DFT results

We ran the learned potential PET-MAD (on structures that it relaxed and DFT didn't) on Ag2CdBr4 (space group Imma) (ion: Ag, by: vacancy) and found that its Ag vacancy migration barrier from a machine-learned potential is 0.14 eV and its 3D percolation barrier for silver vacancy hopping, computed with a machine-learning force field (MLFF) is 0.41 eV.